a-SiC:H (42 at.% H, Si40C44H60), reaction Si-C + NH3 → Si-NH2 + H-C of one molecule with one Si-C bond, at one typical 1.91 Å bond of the attacked SiC4 unit, leaving-group C attached to 1 H and 3 Si, its other bonds at 107°, 111° and 115° to this one by r²SCAN on r²SCAN+rVV10 geometries (remark: not checked against measurements; the glass is a bond-switching model) => ΔE(free molecule + empty glass → pre-reaction complex) 2.16 eV
carbon-bridged OSG (SiCOH) with bridging CH2:O = 1:3 (model Si32C16O48H32), reaction Si-C + H2O → Si-OH + H-C of one molecule with one Si-C bond, for one 1.87 Å Si–C bond selected for low product energy, attacked Si coordinated by 2 O and 2 C, leaving C by 2 H and 2 Si, at 107°, 111° and 116° to the breaking bond by r²SCAN+rVV10 (remark: not checked against measurements; the glass is a bond-switching model) => ΔE(free molecule + empty glass → pre-reaction complex) -0.52 eV